{"compound": "glassy Si₄O₅N₂", "system": "reaction Si-N + HF → Si-F + H-N of one molecule with one Si-N bond, at one 1.84 Å bond picked for a low product, with the attacked Si bonded to 3 O and 1 N, and the leaving N to 3 Si at angles of 110° and 142° to the bond", "method": "PBE0-D3(BJ) on r²SCAN+rVV10 geometries", "remark": "not checked against measurements; a learned potential made the glass", "E(pre-reaction complex) − E(empty glass) − E(free molecule) [eV]": -0.02}
{"compound": "organosilicate glass (SiCOH) with CH3/Si = 1 (Si₂₂C₂₂O₃₃H₆₆ model)", "system": "reaction Si-O + NH3 → Si-NH2 + H-O of one molecule with one Si-O bond, at one 1.63 Å bond picked as typical, with the attacked Si bonded to 3 O and 1 C, and the leaving O to 2 Si at an angle of 148° to the bond", "method": "r²SCAN+rVV10", "remark": "not checked against measurements; the glass is a bond-switching model", "E(pre-reaction complex) − E(empty glass) − E(free molecule) [eV]": -0.06}
{"compound": "methyl-terminated OSG (SiCOH) with Me/Si ≈ 0.33 (Si₃₀C₁₀O₅₅H₃₀ cell)", "system": "reaction Si-CH3 + H2 → Si-H + CH4 of one molecule with one Si-CH3 bond, at one 1.84 Å bond picked for a low transition state, with the attacked Si bonded to 3 O and 1 C, and the leaving C to 3 H and 1 Si at angles of 109°, 110° and 115° to the bond", "method": "PBE0-D3(BJ) on r²SCAN+rVV10 geometries", "remark": "not checked against measurements; the glass is a bond-switching model", "E(pre-reaction complex) − E(empty glass) − E(free molecule) [eV]": -0.11}
{"compound": "methylated silica glass (SiCOH) with three Si atoms for every two methyl groups (simulation cell Si₂₇C₁₈O₄₅H₅₄)", "system": "reaction Si-CH3 + H2O → Si-OH + CH4 of one molecule with one Si-CH3 bond, at one 1.84 Å bond picked for a low product, with the attacked Si bonded to 3 O and 1 C, and the leaving C to 3 H and 1 Si at angles of 107°, 112° and 113° to the bond", "method": "r²SCAN on r²SCAN+rVV10 geometries", "remark": "not checked against measurements; the glass is a bond-switching model", "E(pre-reaction complex) − E(empty glass) − E(free molecule) [eV]": -0.08}
{"compound": "amorphous SiO₂ with one OH group per six Si atoms (Si₃₆O₇₅H₆ model)", "system": "reaction Si-OH + NH3 → Si-NH2 + H2O of one molecule with one Si-OH bond, at one 1.61 Å bond picked for a low transition state, with the attacked Si bonded to 4 O, and the leaving O to 1 H and 1 Si at an angle of 125° to the bond", "method": "r²SCAN on r²SCAN+rVV10 geometries", "remark": "not checked against measurements; the glass is a bond-switching model; other bonds change too", "E(pre-reaction complex) − E(empty glass) − E(free molecule) [eV]": -0.08}
{"compound": "Si₃₂C₁₆O₄₈H₃₂ supercell representing OSG (SiCOH) with one CH₂ bridge per three oxygen bridges", "system": "reaction Si-O + NH3 → Si-NH2 + H-O of one molecule with one Si-O bond, at one 1.62 Å bond picked for a low product, with the attacked Si bonded to 4 O, and the leaving O to 2 Si at an angle of 131° to the bond", "method": "PBE0-D3(BJ) on r²SCAN+rVV10 geometries", "remark": "not checked against measurements; the glass is a bond-switching model", "E(pre-reaction complex) − E(empty glass) − E(free molecule) [eV]": -0.47}
{"compound": "phosphosilicate glass with one P to eight Si (modelled as Si32P4O74)", "system": "reaction P=O + HF → P(F)-OH of one molecule with one P=O bond, at one 1.45 Å bond picked as typical, with the attacked P bonded to O at 1.45, O at 1.57, O at 1.57 and O at 1.58 Å, and the double bond's O to 1 P", "method": "r²SCAN on r²SCAN+rVV10 geometries", "remark": "not checked against measurements; the glass is a bond-switching model", "E(pre-reaction complex) − E(empty glass) − E(free molecule) [eV]": -0.65}
{"compound": "amorphous SiO2", "system": "reaction Si-O + HF → Si-F + H-O of one molecule with one Si-O bond, at one 1.62 Å bond picked for a low transition state, with the attacked Si bonded to 4 O, and the leaving O to 2 Si at an angle of 128° to the bond", "method": "r²SCAN+rVV10", "remark": "not checked against measurements; a learned potential made the glass", "E(pre-reaction complex) − E(empty glass) − E(free molecule) [eV]": -0.43}
{"compound": "amorphous SiCN:H with a hydrogen content of 39 at.% (simulation cell Si₃₆N₂₂C₂₈H₅₄)", "system": "reaction Si-C + NH3 → Si-NH2 + H-C of one molecule with one Si-C bond, at one 1.96 Å bond picked for a low transition state, with the attacked Si bonded to 1 N and 3 C, and the leaving C to 1 H and 3 Si at angles of 102°, 111° and 121° to the bond", "method": "rev-vdW-DF2 on r²SCAN+rVV10 geometries", "remark": "not checked against measurements; the glass is a bond-switching model", "E(pre-reaction complex) − E(empty glass) − E(free molecule) [eV]": -0.32}
{"compound": "amorphous SiBCN with 8 at.% H (Si₂₈B₂₄N₅₄C₈H₁₀ model)", "system": "reaction Si-N + H2 → Si-H + H-N of one molecule with one Si-N bond, at one 1.9 Å bond picked for a low product, with the attacked Si bonded to 3 N and 1 C, and the leaving N to 1 B and 2 Si at angles of 103° and 154° to the bond", "method": "PBE0-D3(BJ) on r²SCAN+rVV10 geometries", "remark": "not checked against measurements; the glass is a bond-switching model; other bonds change too; this glass's gap and easiest reactions may be those of defects", "E(pre-reaction complex) − E(empty glass) − E(free molecule) [eV]": 1.33}
{"compound": "borophosphosilicate glass (BPSG) with 3 B and 2 P atoms per 14 Si atoms (Si₂₈B₆P₄O₇₅ cell)", "system": "reaction B-O + HCl → B-Cl + H-O of one molecule with one B-O bond, at one 1.35 Å bond picked as typical, with the attacked B bonded to 3 O, and the leaving O to 1 B and 1 Si at an angle of 142° to the bond", "method": "rev-vdW-DF2 on r²SCAN+rVV10 geometries", "remark": "not checked against measurements; the glass is a bond-switching model", "E(pre-reaction complex) − E(empty glass) − E(free molecule) [eV]": -0.12}
{"compound": "amorphous HfO2", "system": "reaction Hf-O + H2 → Hf-H + H-O of one molecule with one Hf-O bond, at one 1.91 Å bond picked for a low product, with the attacked Hf bonded to 6 O, and the leaving O to 2 Hf at an angle of 140° to the bond", "method": "r²SCAN+rVV10", "remark": "not checked against measurements; a learned potential made the glass; other bonds change too; the search is unsure in glasses with a metal", "E(pre-reaction complex) − E(empty glass) − E(free molecule) [eV]": 0.83}
{"compound": "amorphous SiOCN with 11 at.% H (Si₄₀O₄₀N₁₈C₁₀H₁₄ model)", "system": "reaction Si-C + H2 → Si-H + H-C of one molecule with one Si-C bond, at one 1.83 Å bond picked as typical, with the attacked Si bonded to 1 O, 1 N and 2 C, and the leaving C to 4 Si at angles of 105°, 107° and 117° to the bond", "method": "rev-vdW-DF2 on r²SCAN+rVV10 geometries", "remark": "not checked against measurements; the glass is a bond-switching model", "E(pre-reaction complex) − E(empty glass) − E(free molecule) [eV]": -0.16}
{"compound": "a-C:H (36 at.% H, C₉₆H₅₄)", "system": "reaction C=C + H2O → C(OH)-CH of one molecule with one C=C bond, at one 1.33 Å bond picked as typical, with the attacked C bonded to 3 C, and the double bond's other C to 3 C at angles of 108° and 125° to the bond", "method": "PBE0-D3(BJ) on r²SCAN+rVV10 geometries", "remark": "not checked against measurements; the glass is a bond-switching model", "E(pre-reaction complex) − E(empty glass) − E(free molecule) [eV]": -0.14}
{"compound": "amorphous silicon oxycarbide with 9% C and no H (modelled as Si42C10O64)", "system": "reaction Si-O + H2 → Si-H + H-O of one molecule with one Si-O bond, at one 1.68 Å bond picked for a low product, with the attacked Si bonded to 3 O and 1 C, and the leaving O to 2 Si at an angle of 125° to the bond", "method": "PBE0-D3(BJ) on r²SCAN+rVV10 geometries", "remark": "not checked against measurements; the glass is a bond-switching model", "E(pre-reaction complex) − E(empty glass) − E(free molecule) [eV]": -0.15}
{"compound": "glassy Hf₂Si₂O₅N₂", "system": "reaction Si-O + HF → Si-F + H-O of one molecule with one Si-O bond, at one 1.68 Å bond picked as typical, with the attacked Si bonded to 2 O and 2 N, and the leaving O to 1 Si and 2 Hf at angles of 92° and 127° to the bond", "method": "r²SCAN+rVV10", "remark": "not checked against measurements; a learned potential made the glass; the search is unsure in glasses with a metal", "E(pre-reaction complex) − E(empty glass) − E(free molecule) [eV]": -0.43}